Simulation summary

An O atom (bonded to 1 Ga and 3 Zn; 3.34 Å from the defect) at an O vacancy (charge 0; the missing O was bonded to 4 Zn; nearest metals Zn at 1.6 Å, Zn at 1.8 Å, Zn at 1.8 Å, Zn at 2.9 Å and Zn at 3.1 Å) in a-InGaZnO (In:Ga:Zn = 1:3:6) was studied in DFT-r2SCAN (remark: such values missed their lab check; a learned potential made the glass), where its ¹⁷O quadrupolar coupling constant C_Q equals 2.27 MHz and its η (EFG) equals 0.56. Within LAK on r2SCAN geometries, an O atom (bonded to 3 In and 1 Zn; 2.73 Å from the defect) at an O vacancy holding one H (charge -1; as H on metal; the missing O was bonded to 3 In; nearest metals In at 1.9 Å, In at 2.0 Å, In at 2.7 Å, Zn at 3.0 Å and Zn at 3.1 Å) in amorphous In-Zn oxide (In:Zn = 2:1) (remark: such values missed their lab check; a learned potential made the glass; it may ionize in a larger cell; metals trap two of the electrons, and in HSE06 such forms are almost never as stable as charge +1) is found to have a ¹⁷O quadrupolar coupling constant C_Q of 3.99 MHz. An O atom (bonded to 3 In and 2 Zn; 3.30 Å from the defect) at an O vacancy with one H 2.4 Å away (charge -1; as H on metal; the missing O was bonded to 2 In and 2 Zn; the metals nearest to the vacant site are In at 1.8 Å, Zn at 2.2 Å, In at 2.4 Å, Zn at 2.4 Å and Zn at 3.5 Å) in amorphous In-Zn oxide (In:Zn = 1:2) was studied in LAK on r2SCAN geometries (remark: such values missed their lab check; a learned potential made the glass; it may ionize in a larger cell; metals trap two of the electrons, and in HSE06 such forms are almost never as stable as charge +1), where its ¹⁷O quadrupolar coupling constant C_Q equals 1.29 MHz. Within DFT-r2SCAN, an O atom (bonded to 4 In; 2.70 Å from the defect) at an O vacancy (charge 0; the missing O was bonded to 2 In and 2 Zn; nearest metals In at 1.6 Å, Zn at 1.9 Å, In at 2.2 Å, Zn at 2.7 Å and In at 3.8 Å) in amorphous In-Zn-O with In:Zn = 5:1 (remark: such values missed their lab check; a learned potential made the glass; it may ionize in a larger cell) is found to have a ¹⁷O quadrupolar coupling constant C_Q of 2.10 MHz and a η (EFG) of 0.65. An O atom (bonded to 1 In, 1 Ga and 1 Zn at 1.87 to 2.03 Å) in amorphous In-Ga-Zn oxide (In:Ga:Zn = 1:3:2) (defect-free, quenched sample 6) was studied in r2SCAN with semicore states (remark: such values missed their lab check; a learned potential made the glass), where its ¹⁷O quadrupolar coupling constant C_Q equals 5.64 MHz. An O atom (bonded to 2 In and 1 Ga; 3.31 Å from the defect) at an O vacancy with one H 2.2 Å away (charge -1; as H on metal; the missing O was bonded to 4 In; the metals nearest to the vacant site are In at 1.8 Å, In at 2.0 Å, In at 2.4 Å, In at 2.6 Å and In at 3.7 Å) in a-InGaZnO (In:Ga:Zn = 3:1:1) was studied in LAK on r2SCAN geometries (remark: such values missed their lab check; a learned potential made the glass; it may ionize in a larger cell; metals trap two of the electrons, and in HSE06 such forms are almost never as stable as charge +1), where its ¹⁷O quadrupolar coupling constant C_Q equals 4.15 MHz. An O atom (bonded to 1 In and 2 Ga; to 1 In, 1 Ga and 1 Zn without the defect; 3.44 Å from the defect) at interstitial H (charge -1; as a hydroxyl; nearest metals Zn at 2.4 Å, Ga at 2.5 Å, Zn at 2.6 Å, Ga at 2.6 Å and In at 3.1 Å) in a-InGaZnO (In:Ga:Zn = 1:4:1) was studied in DFT-r2SCAN (remark: such values missed their lab check; a learned potential made the glass; metals trap two of the electrons, and in HSE06 such forms are almost never as stable as charge +1; includes a lasting rearrangement of the glass), where its ¹⁷O quadrupolar coupling constant C_Q equals 6.04 MHz and its η (EFG) equals 0.23. An O atom (bonded to 1 In and 3 Zn; 3.32 Å from the defect) at an O vacancy (charge +2; the missing O was bonded to 4 Zn; nearest metals Zn at 1.8 Å, Zn at 1.9 Å, Zn at 2.0 Å, Zn at 2.1 Å and Zn at 3.0 Å) in amorphous In-Zn-O with In:Zn = 1:3 was studied in DFT-r2SCAN (remark: such values missed their lab check; a learned potential made the glass), where its ¹⁷O quadrupolar coupling constant C_Q equals -3.43 MHz and its η (EFG) equals 0.85. An O atom (bonded to 3 Ga at 1.89 to 1.90 Å) in amorphous In-Ga-O with In:Ga = 1:2 (defect-free, quenched sample 6) was studied in r2SCAN with semicore states (remark: such values missed their lab check; a learned potential made the glass), where its ¹⁷O quadrupolar coupling constant C_Q equals 5.96 MHz. Within r2SCAN with semicore states, an O atom (bonded to 2 In and 1 Zn at 1.86 to 2.10 Å) in a-InGaZnO (In:Ga:Zn = 1:1:4) (defect-free, quenched sample 6) (remark: such values missed their lab check; a learned potential made the glass) is found to have a ¹⁷O quadrupolar coupling constant C_Q of 5.21 MHz. Within r2SCAN with semicore states, an O atom (bonded to 1 Ga and 3 Zn at 1.93 to 2.06 Å) in amorphous Ga-Zn-O with Ga:Zn = 1:2 (defect-free, quenched sample 4) (remark: such values missed their lab check; a learned potential made the glass) is found to have a ¹⁷O quadrupolar coupling constant C_Q of -1.95 MHz. An O atom (bonded to 3 In and 1 Zn at 2.04 to 2.31 Å) in a-InGaZnO (In:Ga:Zn = 5:1:6) (defect-free, quenched sample 6) was studied in LAK on r2SCAN geometries (remark: such values missed their lab check; a learned potential made the glass), where its ¹⁷O quadrupolar coupling constant C_Q equals 2.63 MHz.